compound  space group  theory  maximum local magnetic moment [μB]  saturation magnetic polarisation Js [T]
CaI₆Sc₂  P312  r2SCAN+rVV10  0.44  0.00